| Formula | Theory | Remark | Adatom adsorption energy E<sub>ads</sub> (gas-phase atom as zero, negative if bound) [eV] |
|---|---|---|---|
| single rhodium adatom on the (110) surface of molybdenum with half a monolayer of oxygen ordered (2×1) in threefold hollow sites | rev-vdW-DF2 | the same calculation in r2SCAN+rVV10 missed its lab check on metal adatoms; the adatom is metastable, as it's lower once it enters or rearranges the surface | -5.139 |
| single Mo adatom on W(110) with 0.25 ML Sn substituted into the top layer | RPBE | the same calculation in r2SCAN+rVV10 missed its lab check on metal adatoms; the added element's arrangement is assumed | -4.209 |
| a single Mo adatom on Ta(110) | RPBE | the same calculation in r2SCAN+rVV10 missed its lab check on metal adatoms | -4.724 |
| isolated W adatom on the bare AlN(10-10) surface | DFT-PBEsol | the same calculation in r2SCAN+rVV10 missed its lab check on metal adatoms | -3.961 |
| Cu self-adatom on Cu(100) with 25 at.% Au in the outermost layer | DFT-PBEsol | the same calculation in r2SCAN+rVV10 missed its lab check on metal adatoms; the added element's arrangement is assumed | -3.261 |
| isolated Cu adatom on strained Au(111) (in-plane ε<sub>xx</sub> = ε<sub>yy</sub> = −3%) | DFT-PBEsol | the same calculation in r2SCAN+rVV10 missed its lab check on metal adatoms | -2.921 |
| Mo/Ag(111) (single adatom) | DFT-PBEsol | the same calculation in r2SCAN+rVV10 missed its lab check on metal adatoms | -2.243 |
| one O atom adsorbed on the bare (0001) surface of α-Al<sub>2</sub>O<sub>3</sub> | rev-vdW-DF2 | not checked against measurements | -2.379 |
| a single B adatom on Ru(0001) | DFT-PBEsol | not checked against measurements | -6.828 |
| isolated Co adatom on 1 ML pseudomorphic Ni/Co(0001) | r2SCAN+rVV10 | this method missed its lab check on metal adatoms; the added element's arrangement is assumed | -3.493 |
| Rh self-adatom on Rh(111) with 25 at.% Ta in the outermost layer | RPBE | the same calculation in r2SCAN+rVV10 missed its lab check on metal adatoms; the program warned about an electronic state; the added element's arrangement is assumed | -4.421 |
| Mo/Ir(100) (single adatom) | RPBE | the same calculation in r2SCAN+rVV10 missed its lab check on metal adatoms | -5.622 |
| isolated Cu adatom on the bare NiAl(110) surface | r2SCAN+rVV10 | this method missed its lab check on metal adatoms | -3.464 |
| single molybdenum adatom on the chlorine-terminated (111) surface of silicon (one chlorine atom per top-layer atom) | r2SCAN+rVV10 | this method missed its lab check on metal adatoms | -3.173 |
| isolated Mo adatom on the bare TiN(100) surface | rev-vdW-DF2 | the same calculation in r2SCAN+rVV10 missed its lab check on metal adatoms; functionals disagree on its spin | -2.823 |
| single Zn atom adsorbed on graphene | rev-vdW-DF2 | the same calculation in r2SCAN+rVV10 missed its lab check on metal adatoms | -0.130 |